First-principles data

Formula & Case & Method & Remark & Si Bader charge (ground state) [e] & Final-state partial charge on Si from Bader analysis, including the charge of the core hole [e] \\
\hline
clean Si(100)-p(2×2) surface with asymmetric dimers & surface Si atom (bonded to H and 3 Si; 0.3 Å below the adsorbate-free surface's top heavy atom) beside reacted SiH3(NiPr2) (split into C6H16NSi (on Si) and H (on Si)), adsorbate coverage of 0.85 per nm² & r2SCAN on r2SCAN+rVV10 geometries & other products may be lower & 0.59 & -0.62 \\
low-cristobalite SiO2 (101) facet terminated by single silanols at 4.9/nm² & surface Si atom (bonded to 4 O; 1.8 Å below the surface's top heavy atom; one of 4 alike) & r2SCAN on r2SCAN+rVV10 geometries & - & 3.23 & 3.50 \\